amorphous 2:1:1 indium-gallium-zinc oxide, O vacancy with one H 2.4 Å away (charge 0; as H on metal; the missing O was bonded to 1 In and 2 Ga; the metals nearest to the vacant site are In at 1.8 Å, In at 2.4 Å, Ga at 2.6 Å, Zn at 3.0 Å and Ga at 3.5 Å) / HSE06 on r²SCAN geometries (remark: not checked against measurements; a learned potential made the glass; this form is never the stable one in HSE06) / standard deviation of the full EPR spectrum due to In, Ga and H hyperfine splittings: 590.8 mT / standard deviation of the full EPR spectrum due to In, Ga and H hyperfine splittings excluding the largest-contributing nucleus: 3.8 mT / effective fraction of the ~170-atom cell over which the spin is delocalised (participation ratio): 0.022
Ge(100)-(2×1) with two H atoms per dimer, one at each end, surface Ge atom (bonded to H and 2 Ge, and to F of the adsorbate; level with the adsorbate-free surface's top heavy atom) beside reacted NF3 (split into F2N (on Ge) and F (on Ge)), at a coverage of 0.78/nm² / r²SCAN+rVV10 (remark: other products may be lower) / r(Ge-H): 1.54 angstrom / d_Ge-Ge: 2.43 angstrom / Ge–F bond length to the adsorbate: 1.77 angstrom